DFT results

The recoil ejection of F from the surface of reconstructed, initially unterminated m-HfO2(001) with 2 F substituting for each O (0.9 per nm²) (kick along the outward normal to the F atom, which has 2 F-Hf bonds to the surface and is outermost, 1.06 nm² cell at 0 K) was studied in r2SCAN+rVV10 on r2SCAN geometries (remark: not checked against measurements), where its frozen-atom removal energy (to take neutral F far away with every atom frozen) equals 7.44 eV.